Simulation summary

## the gas-phase ion-pair formation e⁻ + WCl5(NH2) → WCl4(NH2)⁺ + Cl⁻ + e⁻
PBE0-D3(BJ)//ωB97X-D3(BJ) results
remark: not checked against measurements
thermochemical reaction threshold ΔE(0 K): 6.71 eV

## the gas-phase dissociative ionization e⁻ + SnMe3(CH2tBu) → SnMe2(CH2tBu)⁺ + CH3 + 2 e⁻
r2SCAN-D4//ωB97X-D3(BJ) results
remark: not checked against measurements
thermochemical reaction threshold ΔE(0 K): 8.77 eV

## Br⁻ + ZrCl⁺ ion-pair channel of gas-phase ZrClBr under electron impact
r2SCAN-D4//ωB97X-D3(BJ) results
remark: not checked against measurements
thermochemical reaction threshold ΔE(0 K): 7.99 eV

## theta-CuAl₂ (I4/mcm, no. 140), substitutional Hf on the Cu site
PBEsol results
remark: not checked against measurements
minimum principal component of the elastic dipole tensor (positive = expansive): 11.9 eV
P2, elastic dipole tensor eigenvalue with P1 ≤ P2 ≤ P3 (positive for expansion): 11.9 eV
highest principal component of the elastic dipole tensor, P_max (positive for expansion of the host): 15.4 eV

## amorphous sp²-bonded BN, one NH3 molecule, at one cell's bottleneck, in a ring of 7 B and 7 N atoms, centred 1.29 Å from the nearest atom of the undisturbed glass, closest contact N to B 1.45 Å
transition-state theory on r2SCAN+rVV10 results
remark: not checked against measurements; the glass is a bond-switching model; bonds of the glass change; for the intact gas, which may also react with the glass; a lower path may be missing; uncertain by an order of magnitude or more; a real film may be far more permeable
decimal logarithm of the permeability P (mol m⁻¹ s⁻¹ Pa⁻¹) of that simulation cell in the dilute-gas limit at 200 °C: -49.5
decimal logarithm of the permeability P (mol m⁻¹ s⁻¹ Pa⁻¹) of that simulation cell in the dilute-gas limit at 400 °C: -39.6

## half-Heusler MgPdSb, single-crystalline, (111) top surface, I ∥ [101̄], specularity parameter p = 0 at all surfaces
r2SCAN + a Boltzmann size-effect model results
remark: not checked against measurements; its bulk resistivity comes from a calculation that missed its lab check
film resistivity ρ at t = 5 nm, T = 295 K: 23.2 micro-ohm cm
film resistivity ρ at t = 10 nm, T = 295 K: 16.5 micro-ohm cm
film resistivity ρ at t = 20 nm, T = 295 K: 13.2 micro-ohm cm

## gaseous tetraethoxozirconium (Zr(OEt)4), O atom (bonded to C and Zr; one of 4 alike), one molecule in free space
r2SCAN+rVV10 results
interatomic distance between bonded O and C atoms: 1.40 Å
interatomic distance between bonded O and Zr atoms: 1.94 Å

## SiO₂(101) (α-cristobalite, 4.9 single silanols/nm²), gain peak (mostly the O-H stretch of OH bonded to Mo) in the infrared difference spectrum (after less before, reacting groups only, field normal to the surface, 20 cm-1 line width) of the step O-MoCl4* + H2O + H2O → O-MoCl3(OH)* + HCl + H2O (earlier: MoCl5 binds at O-H and loses Cl as HCl), cell area 1.6 nm²
r2SCAN+rVV10 results
remark: such values missed their lab check in r2SCAN+rVV10; the product may have lower forms
harmonic normal-mode frequency: 3677 cm-1

## C54 TiSi2 (Fddd), Ni on Ti's site next to a vacancy of Ti, in the lowest form on its migration path
PBEsol results
remark: not checked against measurements
relaxation volume: -9.6 Å3

## substitutional aluminum on an tantalum site in a-Ta₅₀N₃₂O₁₈, mean of the per-site values
RPBE on r2SCAN geometries results
remark: not checked against measurements; a learned potential made the glass
substitutional energy with respect to bulk aluminum and bulk tantalum: 0.22 eV

## non-crystalline InGaZnO₄ formed by cooling at 270 kelvin per picosecond, O atom (bonded to 1 In and 2 Ga; 3.05 Å from the defect) at an O vacancy holding one H (charge -1; as H on metal; the missing O was bonded to 1 In, 1 Ga and 2 Zn; nearest metals Zn at 1.8 Å, In at 2.0 Å, Ga at 2.2 Å, Zn at 2.3 Å and In at 3.4 Å)
r²SCAN results
remark: not checked against measurements; a learned potential made the glass; it may ionize in a larger cell; metals trap two of the electrons, and in HSE06 such forms are almost never as stable as charge +1; includes a lasting rearrangement of the glass; without the cell's charged background, about 0.2 eV higher per unit of positive charge; with the core hole its sign may differ
initial-state contribution to the O 1s binding energy shift from the average over O atoms in the defect-free film: 0.46 eV
initial-state oxygen 1s core-electron binding energy minus that of the same atom without the defect: -0.15 eV

## dissociative electron attachment to gas-phase Sn(SiCl₃)Cl₃ yielding Cl⁻ and Sn(SiCl₃)Cl₂
B2GP-PLYP-D3(BJ)//ωB97X-D3(BJ) results
remark: not checked against measurements
thermochemical reaction threshold ΔE(0 K): 0.07 eV

## ZrCuSi (Pnma, no. 62), r2SCAN-relaxed structure, b < a < c
PBEsol + Boltzmann transport with a constant mean free path results
remark: not checked against measurements
[ρ(B) − ρ(0)]/ρ(0) (orbital, B ⊥ J, mean of three axes, Bλ = 100 T nm): 1.6 %
[ρ(B) − ρ(0)]/ρ(0) (orbital, B ⊥ J, mean of three axes, Bλ = 1000 T nm): 44 %
longitudinal orbital magnetoresistance Δρ/ρ at Bℓ = 100 T nm, averaged over three axes: 1.0 %
longitudinal orbital magnetoresistance Δρ/ρ at Bℓ = 1000 T nm, averaged over three axes: 26 %

## gas-phase reaction SiH3F → SiH2F + H
rev-vdW-DF2//PBE0-D3(BJ) results
remark: not checked against measurements
enthalpy of reaction at 298 K: 380.9 kJ/mol

## cleavage of the Ti-N bond by aqueous Cl⁻ in the Ti(OH)₃-NHTi(OH)₃ cluster model of an oxidized Ti nitride surface, with 3 extra explicit water molecules and 1 M etchant, route where the new group first attaches to the metal
LC-ωPBE-D3(BJ)/SMD//B3LYP-D4 results
remark: this method missed its lab check; a lower path may exist; the metal has fewer neighbors than in many solids, so may react far more easily than its film; the metal may hold too few waters; ωB97M-V's barriers on metals are below measured ones; forms with a further bridge, which can be much lower, were left out
Gibbs free energy of activation ΔG‡ at 25 °C for the greatest climb from the reactants or any previously reached minimum: 120.1 kJ/mol
log10 of the pseudo-first-order Eyring rate constant per bond in s⁻¹ at 25 °C and 1 mol/L etchant: -8.3

## O_i in a-In-Ga-O (In:Ga = 3:1), charge -2, as an oxide ion, with O bonded to In at 2.10 Å, In at 2.17 Å, In at 2.21 Å, In at 2.31 Å
r²SCAN results
remark: a learned potential made the glass
largest harmonic vibrational wavenumber with only the defect atoms free to move: 557 cm-1
Bader partial charge on that oxygen: -1.30 e

## 2H-MoS2 (P63/mmc), O on S's site next to interstitial H, 2H polytype, at the measured lattice, charge +1, C3v symmetry, local vibrational mode: the 2nd highest of 3, a bend or wag of H across its bond to O, 2-fold degenerate
r²SCAN results
mode frequency (harmonic): 787 cm-1
harmonic wavenumber with deuterium substituted for the hydrogen atom of the defect: 605 cm-1
harmonic wavenumber after ¹⁶O → ¹⁸O isotopic substitution of the defect's oxygen: 781 cm-1

## gaseous BBr3(py), name: tribromo(pyridine)boron
ωB97M-V//ωB97X-D3(BJ) results
energy of the optimised cation relative to the vertically ionised molecule: -0.53 eV
energy change of the anion on relaxation from the neutral geometry: -0.33 eV

## amorphous indium gallium oxide with an atomic In:Ga ratio of 1:1, In atom (with a share of the trapped electrons; neighbours O at 2.16, 2.20, 2.24, 2.25 and 2.30 Å; nearest metal Ga at 2.95 Å; 3.12 Å from the defect) at an O vacancy holding one H (charge -1; as H on metal; the missing O was bonded to 1 In and 2 Ga; nearest metals Ga at 1.9 Å, Ga at 2.0 Å, In at 2.2 Å, In at 3.1 Å and Ga at 3.2 Å)
r²SCAN results
remark: not checked against measurements; a learned potential made the glass; it may ionize in a larger cell; metals trap two of the electrons, and in HSE06 such forms are almost never as stable as charge +1; without the cell's charged background, about 0.2 eV higher per unit of positive charge; with the core hole its sign may differ
initial-state contribution to the In 1s binding energy shift from the average over In atoms in the defect-free film: 0.45 eV
initial-state indium 1s core-electron binding energy minus that of the same atom without the defect: -0.16 eV

## gaseous WCpH2⁺, triplet, cation of: (cyclopentadienyl)dihydridotungsten
ωB97X-D3(BJ) results
angle H-W-H: 106 deg

## the gas-phase dissociative ionization e⁻ + InMePh → InPh⁺ + CH3 + 2 e⁻
CCSD(T)//ωB97X-D3(BJ) results
remark: not checked against measurements
thermochemical reaction threshold ΔE(0 K): 8.42 eV

## wurtzite-structure ZnO containing 25 at.% lithium and 25 at.% gallium relative to total cations, unstressed single-domain crystal, disorder represented by a single Zn₂₄Li₁₂Ga₁₂O₄₈ quasirandom cell
PBEsol results
remark: not checked against measurements
elastic tensor component C11: 160 GPa
elastic tensor component C12: 82 GPa
elastic tensor component C13: 73 GPa
elastic tensor component C33: 168 GPa
elastic tensor component C44: 37 GPa

## polar o-ZrO₂ with 6.25% of the cations replaced by Fe and 1.56% of the O sites left vacant as compensation, stress-free cell, one SQS of composition Zr₃₀Fe₂O₆₃, uniform +P to -P reversal, polar ↔ spacer layers
r2SCAN+rVV10 results
remark: this method missed its lab check; real films switch at far lower fields
intrinsic coercive field for forward switching, from the steepest slope of the energy path: 6.4 MV/cm
theoretical intrinsic coercivity from the steepest slope of the polarization-reversal path, backward: 6.1 MV/cm

## zinc-blende GaAs, substitutional Ni on the Ga site, q = -1, 2 unpaired spins
PBEsol results
remark: its small supercell probably lowers the symmetry; from a small supercell, whose images affect the defect strongly; sensitive to a small gap between the defect's levels
on-site force constant of Ni along the softest direction: 8.6 eV/Å²
on-site force constant of Ni along the intermediate principal axis: 8.6 eV/Å²
on-site spring constant k_max of nickel in the direction of greatest stiffness: 10.3 eV/Å²